Calculated properties

According to r²SCAN+rVV10 shifted to the HSE06 gap, C24H28B2N16O2Sr in P-1, no. 2 has a static index of refraction (electronic only) of 1.66, an ε_inf of 2.76, a refractive index at a wavelength of 589 nm of 1.69, a birefringence in the long-wavelength limit of 0.043, a birefringence at 589 nm of 0.047 and an Abbe coefficient of 35.

According to r²SCAN+rVV10, Rb2NpBr2Cl4 in I4/mmm, no. 139 has a cell volume per atom of 32 Å³/atom.

According to r²SCAN+rVV10, AsSe2 in C2, no. 5 has a hole DOS mass mdh of 1.3 mₑ, a NV (300 K) of 3.5e+19 cm^-3 and a ΔE(VB1–VB2) of 0.05 eV.

At the r²SCAN+U level, Fr2TlCoF6 in Immm, no. 71 shows a first-neighbor distance r(Co–F) of 1.92 Å, a first-neighbor distance r(Tl–F) of 2.68 Å and a first-neighbor distance r(Fr–F) of 3.28 Å.

According to r2SCAN, Ti4W2Ge3C3 in C2/c, no. 15 has a first-neighbor distance r(W–C) of 2.07 Å, a first-neighbor distance r(Ti–C) of 2.11 Å and a first-neighbor distance r(W–Ge) of 2.69 Å.

At the r²SCAN+rVV10 level, BaBiAuTe3 in P2_1/m, no. 11 shows a DOS effective mass md* of the conduction band of 0.58 mₑ, an effective density of states in the conduction band at room temperature of 1.1e+19 cm^-3, a gap to the next-higher conduction band of 0.26 eV, a mh* of 0.80 mₑ, a hole DOS mass mdh of 2.6 mₑ and a NV (300 K) of 1e+20 cm^-3.

At the r²SCAN+U level, CaFeZrNbO7 in Cc, no. 9 shows an average atomic basin volume of calcium from Bader analysis of 11.7 Å3, an average atomic basin volume of iron from Bader analysis of 8.3 Å3, an average atomic basin volume of zirconium from Bader analysis of 10.2 Å3, an average atomic basin volume of niobium from Bader analysis of 8.8 Å3 and an average atomic basin volume of oxygen from Bader analysis of 13.4 Å3.

According to r2SCAN, Pt2Cu3Au3 in Immm, no. 71 has an imaginary part of the dielectric constant due to interband transitions at 3 eV of 8.9 and an imaginary part of the dielectric constant due to interband transitions at 5 eV of 5.4.